First-principles data

Q: What does AM05 give for triclinic ordered MgAs0.5P3.5 (P1)?
A: The cell volume per atom is 20.1 Å³ per atom.

Task: estimate the DFT-HSE06 result for trigonal Ga5InP3Sb3 (P3m1).
Answer: cell volume per atom 25.5 Å³ per atom

Task: estimate the DFT-PBEsol result for tetragonal ordered K0.5Na0.5MgBi (P4mm).
Answer: cell volume per atom 30.9 Å³ per atom

Q: What does AM05 give for hexagonal Sn2GaTi6 (P-62m)?
A: The cell volume per atom is 17.7 Å³ per atom.